When a film, in (001) orientation, of CrO2 (about 7 Å thick, with S for the outermost O) is calculated with r²SCAN+rVV10, the work function is 5.78 eV.